Simulation summary

Q: What does r²SCAN give for CuMnTeO<sub>6</sub> (C2)?
A: The heat of formation is -1.3 eV per atom.